First-principles data

r2SCAN+rVV10 gives the reaction Hf(MeCp)2Me(OMe) → C14H19HfO* + H* (by C-H scission; Hf(MeCp)2Me(OMe) = methoxo(methyl)bis(methylcyclopentadienyl)hafnium) at a full inhibitor layer of 3-hexyne (bound by hexyne → C6H9* + ½ H2; 3.4 per nm²) on clean W(110) surface (in-plane cell area 1.48 nm²) (remark: not checked against measurements) an energy of the transition state with respect to the separated reactants of 1.27 eV, an energy barrier with respect to the adsorbed state of 2.01 eV and a change in transition-state energy on inhibition, inhibited minus uninhibited, most favourable site on each surface of 4.21 eV.